Simulation summary

HgMnGeS3 (Cmcm)
functional: r2SCAN
calculated SOC-corrected band gap: 0.00 eV